AlCTi<sub>2</sub> [P6<sub>3</sub>/mmc, #194], sodium at the aluminum position (Na<sub>Al</sub>) by r²SCAN (remark: a structure wasn't relaxed in its final electronic state) → Bader charge of Na 0.69 e, magnetic moment of Na 0.13 μB, relaxation volume 7.7 Å³, shortest Na-Ti distance 2.95 Å, shortest Na-Al distance 3.10 Å